Calculations on InGe$_{2}$ (space group C2/m, #12) with LDA (remark: without LO-TO splitting) yield a highest zone-center phonon of 125 cm⁻¹.